DFT results

[DFT-HSE06] beta′-Mg9Si5, zinc substituting for magnesium (4-fold site), 1/18 substitution: substitution energy = 0.31 eV
[r2SCAN+D3(BJ)] TaWV2S8 [P-6m2, #187], phosphorus substituting for sulfur (site 4 of 4), 1/24 substitution: density of states within about 0.4 eV of the Fermi level = 0.315 states/eV per atom, spin polarisation near the Fermi level = -14.67 %, net spin moment of the cell = 8.038 μB, largest spin moment on one atom = 1.097 μB
[DFT (LDA)] AgSO4 [P-1, #2], neutral oxygen vacancy (site 2 of 4), supercell of 36 atoms: density of states within about 0.4 eV of the Fermi level = 0.284 states/eV per atom
[DFT-PBEsol] In4AlN3P2(11-20) surface [R3m, #160], film 5.5 angstroms in thickness: ionization potential = 4.89 eV
[PET-MAD-S 1.6 (machine-learned potential)] Rb4HfTe4 [I-42m]: shear modulus (Hill average) = 6.23 GPa, Young's modulus (Hill average) = 16.28 GPa, elastic constant C11 = 24.28 GPa, elastic constant C12 = 8.86 GPa, elastic constant C13 = 6.74 GPa, elastic constant C33 = 33.95 GPa
[rSCAN] CdHg2S3 [Cmc21], (100) surface, 18.6 Å film (remark: doubtful: it includes the strain energy of another functional's geometry): surface energy = 0.22 J/m2
[r2SCAN+D3(BJ)] Zn2Al7(10-10) surface [P-31m, #162], film 12.7 angstroms in thickness: work function = 4.18 eV
[DFT-PBEsol] Sr6Pt2Pd [P-31m]: volume = 36.2 Å³/atom